dielectric-dependent r2SCAN hybrid on r2SCAN geometries predicts that Si on As's site at the As core of the Lomer edge dislocation in GaAs [F-43m] (Burgers vector 1/2⟨110⟩, line along ⟨110⟩, glide plane (001), core structure: 5/7 ring, one defect per 16.0 Å of line) (remark: the same calculation in r2SCAN missed its lab check in Si; includes the potential of a charged line, which depends on the cell; the crystal between the cell's cores is strongly sheared) has a binding energy to the dislocation (positive if they attract, charge -1) of 0.83 eV.
DFT-LDA gives barium and tantalum co-doped HfO2, antipolar orthorhombic phase (Pbca), at 6.25% and 12.5% of cation sites, respectively (fully relaxed Hf26Ta4Ba2O64 supercell, one special quasi-random structure) (remark: not checked against measurements) a shortest edge of the pseudocubic cell of 4.984 Å, a middle edge of the pseudocubic cell of 5.033 Å and a longest edge of the pseudocubic cell of 5.208 Å.
RPBE//r2SCAN+rVV10 predicts that the removal of one surface atom as H2O(g) on initially clean MgO(100) with 8.5 adsorbed HCl molecules per nm² (cell area 1.41 nm²) (remark: not checked against measurements; a rebuilt layer, which a real surface needn't reach; an upper bound) has a removal energy (at the easiest site found, with any ligands taken from the surface) of 2.06 eV.
RPBE on r2SCAN+rVV10 geometries gives the short-circuited TiN(111)/Pca2_1-Hf0.5Zr0.5O2(001)/TiN(111) heterostructure with each electrode terminated by its Ti plane (8 cation planes thick, ordered alloy, rock-salt TiN strained to fit the film, abrupt single-domain model, polarization counted from cubic fluorite, with 1 O added for each outermost cation at its top interface) (remark: not checked against measurements; a band edge is near the Fermi level in r2SCAN+rVV10, so carriers may spill into the film; electrons in the film probably pin an interface's barrier; such voltages were far off in lab checks, mostly with the wrong sign) a built-in voltage (top electron barrier minus bottom, at zero displacement field) of 0.35 V.
rev-vdW-DF2 predicts that an ordered monolayer of the sulfonic acid C10H5F17O3S (R-SO3H → RSO3* + ½ H2, R = 1H,1H,2H,2H-perfluorodecyl) on clean Co(0001) (grafting density 3.17 molecules/nm², 1 per simulation cell) (remark: this kind of calculation missed its lab check; such changes were mostly too negative) has a change in work function on coating of -0.55 eV.
r2SCAN + transition-state theory predicts that low-density amorphous InGaZnO4 (mass density 5.24 g/cm³) containing an H_i defect (remark: a learned potential made the glass; the activation energy is too high, to judge by measurements) has a standard deviation over samples of the activation energy of the defect's diffusivity (charge +1, 100 to 400 °C) of 0.20 eV.
harmonic transition-state theory on r2SCAN+rVV10//rev-vdW-DF2 gives MoBr* dissociation into Mo* and Br* on the Si-terminated (10-11) surface of hexagonal MoSi2 (remark: the same calculation in rev-vdW-DF2 missed its lab check on barriers; no saddle, and the path may rise further) a log10 of the forward rate constant in s⁻¹ (200 °C) of 3.2, a log10 of the forward rate constant in s⁻¹ (300 °C) of 5.0 and a log10 of the forward rate constant in s⁻¹ (400 °C) of 6.2.
HSE06 on r2SCAN geometries gives an O atom (bonded to 1 Ga and 3 Zn; 3.50 Å from the defect) at interstitial H (charge +1; as a hydroxyl; nearest metals Zn at 2.5 Å, Zn at 2.5 Å, Zn at 2.6 Å, Ga at 3.1 Å and In at 3.6 Å) in amorphous In-Ga-Zn oxide (In:Ga:Zn = 1:3:6) (remark: such values missed their lab check; a learned potential made the glass; includes a lasting rearrangement of the glass) a quadrupole coupling C_Q of ¹⁷O of 2.36 MHz.
r2SCAN+rVV10 predicts that an O_i center in 2H-MoTe2 [#194] (remark: the spin is unsure; a lower state may be missing) has a unpaired electrons (charge 0) of 0.0, a unpaired electrons (charge -1) of 1 and a local moment on the O atom (charge -1, in its PAW sphere) of 0.00 μB.
RPBE gives an O vacancy near the interface of SiO2 on strain-relaxed Si0.5Ge0.5(001) (0.1 Å into the Si0.5Ge0.5 from interface 1, total charge 0, reaction: Si-Si + H2 → Si-H + H-Si) (remark: one path at one site in one model; the reactants have a lower arrangement; not checked against measurements) a forward barrier of 1.46 eV and a reaction energy (final less initial state) of -0.15 eV.
harmonic transition-state theory on r2SCAN+rVV10//rev-vdW-DF2 predicts that the reaction Cu(cyclo[CCHCHCHCH])(P(CH3)3)* → Cu(P(CH3)3)* + cyclo[CCHCHCHCH]* on Al/Cu-terminated θ-CuAl2(101) (remark: the same calculation in rev-vdW-DF2 missed its lab check on barriers) has a log10 of the forward rate constant in s⁻¹ (200 °C) of 10.1, a log10 of the forward rate constant in s⁻¹ (300 °C) of 10.4, a log10 of the forward rate constant in s⁻¹ (400 °C) of 10.7 and a log10 of the backward rate constant in s⁻¹ (300 °C, per site at unit coverages) of 5.9.
r2SCAN on HSE06 geometries gives a Ca_Ga-Fe_Ga pair in gallium nitride GaN (charge -1, spin 5/2, about Cs symmetry, nucleus: Ga with 4 N at 1.94 to 1.96 Å, 3.19 Å from the atom with the most spin, mean of 2 alike) a quadrupole coupling eQVzz/h of ⁶⁹Ga of -2.58 MHz and a net spin on the atom (in its Voronoi cell) of 0.010 electrons.
PBEsol ΔSCF on r2SCAN+rVV10 geometries gives an S atom (in OS; bonded to O, and to 2 O of the surface) of reacted SOCl2 (split into OS (on O and Zr), HCl (with H from the slab, on Zr) and Cl (on Zr)) on hydroxylated (-111) surface of monoclinic ZrO2 with 4.5 bridging OH groups per nm² (0.75 nm⁻² coverage) (remark: not checked against measurements; other products may be lower) a core-level S 2p3/2 binding-energy shift (relative to S bonded to O and 2 Cl in gaseous SOCl2) of -2.25 eV.
r2SCAN ΔSCF on r2SCAN+rVV10 geometries gives an O atom (in C2H5O2; bonded to C, and to Si of the surface) of reacted acetic acid (turned into C2H5O2 (with H from the slab, on Si)) on α-cristobalite SiO2(101) with 4.9 Si-H sites per nm² (0.61 nm⁻² coverage) (remark: not checked against measurements; other products may be lower) a core-level O 1s binding-energy shift (relative to O bonded to C in gaseous AcOH) of -0.59 eV, an initial-state part of the O 1s shift (relative to O bonded to C in gaseous AcOH) of 0.56 eV and a final-state (screening) part of the O 1s shift (relative to O bonded to C in gaseous AcOH) of -1.15 eV.
HSE06 hybrid DFT predicts that interstitial H near the interface of monoclinic ZrO2(001) on amorphous SiO2 (6.8 Å into the amorphous SiO2 from interface 2, bonded to 1 O at charge +1, bonded to 1 Si at charge -1) (remark: one site in one model; its depth differs with its charge; this method missed its lab check) has an effective correlation energy U (charge 0) of -1.24 eV.
ωB97M-V/SMD//B3LYP-D4 predicts that the first intermediate in the aqueous cleavage of the Si-N bond of Si(NH2)3-NH2 (a cluster model of silicon nitride) by HF (1 further explicit water, etchant at 1 mol/L, associative path; at this point: adduct) has a Si-N Wiberg bond order (bond to the leaving group) of 0.70, an intrinsic atomic orbital charge on the central Si of 1.77 e, an intrinsic atomic orbital charge on the leaving N of -1.01 e and a Si-F Wiberg bond order (new bond) of 0.48.